Computed values

crystal  symmetry  case  method  work function Φ [eV]
Ta2MnOs  Fm-3m, #225  (331) slab  r2SCAN  4.21